First-principles data

Within r²SCAN, AgIO3 (silver iodate) in R3m is found to have an average electron effective mass of 0.58 m_e. CsRb2MgBr5 in Immm (+1.5% equibiaxial strain in (100), other strain components zero) was studied in GGA-PBEsol, where its static relative permittivity equals 8.3. Within DFT-LDA, ordered Al0.5In0.5P0.75Sb0.25 in Pmm2 (remark: doubtful) is found to have an average electron effective mass of 0.17 m_e. Within HSEsol, CsTlHfF6 in P312 is found to have a calculated VBM–CBM gap of 6.30 eV. Within r2SCAN+D3(BJ), Cu2SnCl6 in R-3 is found to have a lowest optical-branch frequency at the BZ center (negative for an imaginary mode) of 53.75 cm^-1. TeO2 (tellurium dioxide) in Pmc2_1 was studied in r2SCAN+D3(BJ), where its heat of formation equals -1.06 eV per atom. In experiments on TeO2 (P41212), the formation enthalpy is -77.58 kcal/mol (291 K). ordered ScIn0.5Ga0.5O3 in P-3m1 (P = 3 GPa) was studied in r²SCAN (remark: without LO-TO splitting), where its highest phonon wavenumber at q = 0 (without LO–TO splitting) equals 679 cm^-1. Within r²SCAN, CsBeAs in P6_3/mmc is found to have a volume per atom of 26.4 Å^3/atom. TaCuGa2 in P4/mmm was studied in PET-OMAD-S (machine-learned potential), where its lowest optical-branch frequency at the BZ center (negative for an imaginary mode) equals 63.17 cm^-1. ordered Mg0.5Cd0.25Zn0.25O in I-42m (biaxially strained by +0.8% in the (001) plane) was studied in r²SCAN, where its a equals 4.746 Å, its c equals 9.117 Å, its crystallographic density D_x equals 4.696 g cm⁻³, its average distance from each atom to its closest neighbor equals 2.006 Å, its distance from cadmium to the closest atom in its first coordination shell equals 2.189 Å and its maximum distance from Cd to its first-shell neighbors equals 2.189 Å. In3AsSb2 in P3m1 was studied in PET-OMAD-S (machine-learned potential), where its volume per atom equals 32.4 Å^3/atom. sudovikovite (platinum diselenide) was studied in DFT-LDA (remark: doubtful: it relaxed to a cell whose proportions differ from the given one's by over 8%), where its density of states within about 0.2 eV of the Fermi energy equals 0.276 states/eV per atom and its average Fermi velocity equals 4.823 10⁵ m/s. Within AM05, HfPbGe2O8 in C2/m is found to have an average electron effective mass of 0.27 m_e. BaClBr in P4/nmm was studied in HSE, where its calculated minimum vertical band gap equals 5.975 eV. ordered CsSr0.5Ca0.5IBr2 in I4/mmm (same cell size and shape as Cs2SrMnI2Br4) was studied in LDA+U, where its calculated VBM–CBM gap equals 3.89 eV. Within r2SCAN+SOC, Ti3Sn in Pm-3m is found to have a volume per atom of 17.9 Å^3/atom. LiIO3 in Pmn21 was studied in evGW0@r2SCAN, where its calculated VBM–CBM gap equals 4.90 eV. In the lab, LiIO3 (P63) shows a band gap of 4.37 eV (298 K). Within LDA+U, KMgVO4 in Cmcm is found to have a calculated VBM–CBM gap of 3.65 eV. GdRhH6 in R-3m was studied in GGA-PBEsol, where its Debye temperature from elastic wave velocities equals 444.6 K. Hf2ZnCu in P4/mmm was studied in PET-OMAD-S (machine-learned potential) (remark: without LO-TO splitting), where its highest phonon wavenumber at q = 0 (without LO–TO splitting) equals 170 cm^-1. Within r²SCAN, NaCaClBr2 in Cmcm (remark: doubtful) is found to have an average electron effective mass of 0.37 m_e. Within OFR2, PbSn2S2Se in Cmc2_1 is found to have a calculated minimum vertical band gap of 0.865 eV. Within r2SCAN+D3(BJ), HfZrTiSe5S in Cm is found to have a calculated VBM–CBM gap of 0.30 eV. Within MS2, Ta3In in P4/mmm is found to have a density of states within about 0.2 eV of the Fermi energy of 0.543 states/eV per atom and an average Fermi velocity of 3.697 10⁵ m/s. Within MS2, Mg2NiZn in Fm-3m is found to have a heat of formation of -0.05 eV per atom. Within HSE, AcLaTl2Se2S2 in P2/m is found to have a volume per atom of 32.1 Å^3/atom. Ru5Ge in P-3m1 (same cell size and shape as Fe5Ge) was studied in GGA-PBEsol, where its lowest optical-branch frequency at the BZ center (negative for an imaginary mode) equals -123.3 cm^-1. Within HSE, V2Rh3Ir3 in P-6m2 is found to have a calculated VBM–CBM gap of 0.00 eV. ZrV2C2 in R-3m was studied in HSE, where its volume per atom equals 11.6 Å^3/atom. Within DFT-LDA, LiSnP in P3m1 is found to have a volume per atom of 21.1 Å^3/atom. Sr2CuZnO4 in P4/mmm was studied in SevenNet-l3i5 (machine-learned potential), where its heat of formation equals -1.79 eV per atom. Within DFT-LDA, ordered AlAs0.75Sb0.25 in Pmm2 is found to have an average electron effective mass of 0.17 m_e.